InGa<sub>2</sub>B<sub>2</sub>P<sub>5</sub> (R3m), (11-20)-oriented surface, film thickness 7.3 Å
functional: r2SCAN+D3(BJ)-ATM
surface energy σ: 0.63 J/m2

AcBr<sub>2</sub>I (Cmcm), (010)-oriented surface, film thickness 12.2 Å
functional: DFT (PBEsol)
surface energy σ: 0.09 J/m2

Fe<sub>4</sub>PtNi (Pmmm), (110)-oriented surface, film thickness 6.2 Å
functional: HSE12s
remark: doubtful: it includes the strain energy of another functional's geometry
surface energy σ: 1.49 J/m2

CsFeGaF<sub>6</sub> (P312), (11-20)-oriented surface, film thickness 10.8 Å
functional: HISS
remark: doubtful: it includes the strain energy of another functional's geometry
surface energy σ: 0.34 J/m2

Ni<sub>5</sub>Ge (C2/m), (100)-oriented surface, film thickness 7.4 Å
functional: HISS
remark: doubtful: it includes the strain energy of another functional's geometry
surface energy σ: 1.31 J/m2

La<sub>2</sub>YIn<sub>3</sub>Te<sub>6</sub> (C2/m), (010)-oriented surface, film thickness 6.7 Å
functional: DFT (LDA)
remark: doubtful: it includes the strain energy of another functional's geometry
surface energy σ: 0.67 J/m2

Ti<sub>3</sub>Cu<sub>2</sub> (I4/mmm), (110)-oriented surface, film thickness 6.5 Å
functional: DFT (PBEsol)
surface energy σ: 1.94 J/m2

Rh7In3 (C2/m), (100) surface, 13.7 Å film
functional: PET-OMat-S (machine-learned potential)
surface energy σ: 1.39 J/m2

MoPt<sub>2</sub> (Immm), (110)-oriented surface, film thickness 13.5 Å
functional: r2SCAN+SOC
remark: doubtful: it includes the strain energy of another functional's geometry
surface energy σ: 2.09 J/m2

TiCoPtGa (I-4m2), (100) surface, 3.9 Å film
functional: DFT (LDA)
remark: doubtful: it includes the strain energy of another functional's geometry
surface energy σ: 2.45 J/m2

CdHgSeTe (R3m), (11-20)-oriented surface, film thickness 6.7 Å
functional: DFT (PBEsol)
surface energy σ: 0.24 J/m2

Nb<sub>3</sub>Ru (Immm), (100)-oriented surface, film thickness 9.6 Å
functional: optPBE-vdW
remark: doubtful: it includes the strain energy of another functional's geometry
surface energy σ: 2.77 J/m2

Ni<sub>2</sub>InGa<sub>2</sub> (P-3m1), (10-10)-oriented surface, film thickness 11.0 Å
functional: MACE-MPA-0 (machine-learned potential)
surface energy σ: 1.25 J/m2

HfAuIn (P-6m2), (11-20)-oriented surface, film thickness 4.7 Å
functional: BEEF-vdW
remark: doubtful: it includes the strain energy of another functional's geometry
surface energy σ: 0.95 J/m2

MgCrO3 (R-3), (0001) surface, 9.1 Å film
functional: MACE-MPA-0 (machine-learned potential)
surface energy σ: 0.88 J/m2

HfPtPd<sub>2</sub> (I4/mmm), (100)-oriented surface, film thickness 4.0 Å
functional: hybrid DFT (HSE06)
remark: doubtful: it includes the strain energy of another functional's geometry
surface energy σ: 1.96 J/m2

Sr<sub>2</sub>PdAuIn<sub>4</sub> (Amm2), (010)-oriented surface, film thickness 11.4 Å
functional: MACE-MPA-0 (machine-learned potential)
surface energy σ: 0.68 J/m2

HfPdCuSi<sub>2</sub> (I-4m2), (100)-oriented surface, film thickness 7.5 Å
functional: DFT (PBEsol)
surface energy σ: 2.07 J/m2

V<sub>7</sub>Mo<sub>2</sub> (C2/m), (001)-oriented surface, film thickness 8.5 Å
functional: DFT (PBEsol)
surface energy σ: 3.04 J/m2

Pd<sub>3</sub>In (P6<sub>3</sub>/mmc), (0001)-oriented surface, film thickness 15.9 Å
functional: rev-vdW-DF2
remark: doubtful: it includes the strain energy of another functional's geometry
surface energy σ: 1.44 J/m2

Ni4Zn (I4/m), (100) surface, 8.3 Å film
functional: DFT (PBEsol)
surface energy σ: 2.53 J/m2

GaAl<sub>4</sub>P<sub>2</sub>As<sub>3</sub> (I-4m2), (100)-oriented surface, film thickness 4.0 Å
functional: PET-MAD-S 1.6 (machine-learned potential)
surface energy σ: 0.69 J/m2

Rb<sub>2</sub>N<sub>3</sub>I (P4/mbm), (100)-oriented surface, film thickness 12.4 Å
functional: PET-OMAD-S (machine-learned potential)
surface energy σ: 0.15 J/m2

Sr4Te3 (R-3m), (10-11) surface, 11.9 Å film
functional: N12-SX
remark: doubtful: it includes the strain energy of another functional's geometry
surface energy σ: 0.75 J/m2